rev-vdW-DF2 gives the band of the antisymmetric C-H stretch of CH3 bonded to N (the lower in wavenumber of 2 such; one mode per cell) at the reacting site after the step SiMe3(NMe2) → SiMe3* + NMe2* on bare InP(110) (slab model with a cell area of 1.5 nm²) (remark: the product may have lower forms) a band position (harmonic approximation) of 2847 cm-1. DFT (r2SCAN) gives layered hexagonal GaN alloyed with Be and Si (16.7% and 16.7% of the cation sublattice, respectively), flat layers imposed (fully relaxed Ga$_{32}$Be$_{8}$Si$_{8}$N$_{48}$ supercell, one special quasi-random structure) (remark: not checked against measurements) an a-axis lattice parameter of 3.186 Å and a c-axis lattice parameter of 4.730 Å. r²SCAN ΔSCF gives an O atom (neighbours Ga at 1.85 Å (which has 4 O), Ga at 1.94 Å (5 O), Ga at 2.05 Å (5 O); 2.5 Å from the defect) at an O vacancy (charge +2; the missing O was bonded to 3 Ga; nearest metals Ga at 2.2 Å, Ga at 2.5 Å, Ga at 2.5 Å, Ga at 3.0 Å and Ga at 3.6 Å) in amorphous Ga$_{2}$O$_{3}$ (remark: not checked against measurements; a learned potential made the glass; without the cell's charged background, about 0.2 eV higher per unit of positive charge) an E$_{B}$(O 1s) − ⟨E$_{B}$(O 1s, defect-free film)⟩ of -0.65 eV. LAK ΔSCF on r²SCAN geometries gives a Ga atom (neighbours O at 1.90, 1.95, 1.95 and 2.01 Å; H at 1.59 Å; nearest metal Ga at 2.92 Å; 1.59 Å from the defect) at interstitial H (charge -1; as H on metal; nearest metals Ga at 1.6 Å, Zn at 2.5 Å, Zn at 3.0 Å, Zn at 3.1 Å and Zn at 3.2 Å) in a-GaZnO (Ga:Zn = 2:1) (remark: not checked against measurements; a learned potential made the glass; usually not the lowest form at this charge; without the cell's charged background, about 0.2 eV higher per unit of positive charge) an E$_{B}$(Ga 2p) − ⟨E$_{B}$(Ga 2p, defect-free film)⟩ of -0.78 eV. r²SCAN-D4/SMD//B3LYP-D4 gives silicon nitride Si-N scission by HF$_{2}$⁻ with NH$_{4}$⁺ (aqueous, cluster model Si(NH$_{2}$)(OH)$_{2}$-NHSiH$_{3}$) (1 M pre-complexed etchant, +3 explicit H2O, associative route) (remark: this method missed its lab check; the change with temperature is unreliable; probably overstates the barrier, as another protonated group would leave first; ωB97M-V's Si-N barriers are far below those from measured etch rates) a log10 of the per-bond transition state theory rate in s⁻¹ at 80 °C with 1 M preformed etchant complex of 7.1. ωB97X-D3(BJ) predicts that the gas-phase ligand-exchange reaction HfH$_{3}$F + AlH$_{3}$ → HfH$_{4}$ + AlH$_{2}$F has a first reactant's reacting Hf–F bond length of 1.89 Å, a Mayer bond order in reactant 1 of the Hf–F bond involved in the reaction of 1.04, a Hirshfeld charge of Hf in the first reactant of 0.81 e, a d(Al–H) of the reacting bond in the second reactant of 1.59 Å, a Mayer bond order of the reacting Al-H bond in the second reactant of 0.95 and a Hirshfeld (stockholder) charge of aluminum in the second reactant of 0.49 e. rev-vdW-DF2//r²SCAN+rVV10 gives the reaction AlMe2* → AlMe* + Me* (further dissociation; following AlMe3 → AlMe2* + Me*; the grafted Al is bonded to three O of the surface) on clean (0001) facet of α-phase Al$_{2}$O$_{3}$ (1.37 nm² simulation cell) (remark: not checked against measurements; other bonds change too) a reverse activation barrier E$_{a}$(rev) of 0.39 eV. DD-r²SCAN gives the (C$_{Si}$ + Mg$_{Si}$) complex in 4H-silicon carbide (most favourable atomic arrangement for each defect charge) (remark: not checked against measurements) a (-2/-1) charge transition level above the VBM of 1.74 eV, a dε(-1/-2)/dP, referenced to the VBM of 3 meV/GPa and a pressure coefficient of E$_{C}$ − ε(-1/-2) of 0 meV/GPa. hybrid DFT (HSE06) predicts that a Rh$_{W}$ center in monoclinic tungsten(VI) oxide (P2$_{1}$/c) (remark: less sure for a partly filled d or f shell; the host's gap is unsure) has a (+1/+3) charge transition level above the VBM of 0.75 eV, a (+1/+3) charge transition level below the CBM of 2.42 eV, a (0/+1) charge transition level above the VBM of 0.81 eV, a (0/+1) charge transition level below the CBM of 2.35 eV, a (-1/0) charge transition level above the VBM of 1.17 eV and a (-1/0) charge transition level below the CBM of 2.00 eV. PBEsol on r²SCAN+rVV10 geometries gives Sr$_{5}$Sn$_{4}$O$_{13}$ (Ruddlesden-Popper) (unstressed polar Cmc2₁ phase, ideal Ruddlesden-Popper axes with a ≤ b) (remark: not checked against measurements) a mean Born dynamical charge of strontium in the a direction of 2.48 e, an average Born dynamical charge of Sr along b of 2.48 e, an average dynamical effective charge of strontium in the c direction of 2.58 e, a mean Born dynamical charge of tin in the a direction of 4.28 e, an average Born dynamical charge of Sn along b of 4.28 e and an average dynamical effective charge of tin in the c direction of 4.04 e. DFT (r2SCAN) predicts that an K atom inserted into amorphous HfAl$_{2}$O$_{5}$ (charge state +1, averaged over cells) (remark: not checked against measurements; a learned potential made the glass; the glass settles at the lowest site, which raises the barrier; a lower path may be missing) has a ΔE‡ for 10 Å migration from the lowest-energy site of 3.57 eV. r²SCAN+rVV10 gives Br/Ir(100) with 6.8 Br atoms nm⁻² adsorbed on the originally clean surface (in-plane supercell area: 1.18 nm2) a Q$_{Bader}$ (mean) of added Br bound to 2 Ir of -0.26 e and an average Br–Ir bond length of added Br bonded to 2 Ir of 2.526 Å. detailed balance with unit sticking on RPBE//rev-vdW-DF2 gives CH$_{2}$CHCCH/Ti$_{5}$Si$_{3}$(0001) with mixed Si/Ti termination (remark: the same calculation in rev-vdW-DF2 missed its lab check on binding energies; the program warned about an electronic state) a log10 of the rate constant for desorption in s⁻¹ at 200 °C of -16.7, a log10 of the rate constant for desorption in s⁻¹ at 300 °C of -10.5 and a log10 of the rate constant for desorption in s⁻¹ at 400 °C of -6.1. r²SCAN+rVV10 predicts that vacancy-compensated Be-doped Pca2₁ Hf$_{0.5}$Zr$_{0.5}$O$_{2}$, Be on 3.12% of cation sites and vacancies on 1.56% of O sites (Zr$_{16}$Hf$_{15}$BeO$_{63}$ SQS supercell, one configuration, matched to the polar phase's (001) plane at 0% biaxial strain, own lowest-energy orientation) (remark: not checked against measurements) has a shortest edge length of the pseudo-cubic unit cell of 5.038 Å, a middle pseudocubic lattice parameter of 5.081 Å and a largest pseudocubic lattice parameter of 5.244 Å. DFT (r2SCAN) gives an O atom (bonded to 4 In at 2.10 to 2.26 Å) in a-InZnO (In:Zn = 2:1) (quenched sample no. 6, free of defects) (remark: such values missed their lab check; a learned potential made the glass) a nuclear quadrupole coupling constant C_Q of ¹⁷O of 3.84 MHz and an asymmetry parameter η of the electric field gradient tensor of 0.19. harmonic transition-state theory on rev-vdW-DF2 gives the surface reaction CH$_{3}$CH$_{2}$I_ads → CH$_{2}$CH$_{2}$I_ads + H_ads on Mo(110) with 10.7 × 10¹⁴ cm⁻² of preadsorbed O (periodic surface cell of 1.12 square nanometres) (remark: this method missed its lab check on clean surfaces' barriers; the layer has a lower arrangement that the search missed; the barrier may be too high, as the path starts above the reactants' lowest state; the layer rearranges into a higher form than its reference, and a lower one may exist; any barrier to entering the layer is left out; further bonds break past the saddle) a log10 of the reactive sticking probability at 300 °C, assuming no blocking by the layer of -3.5.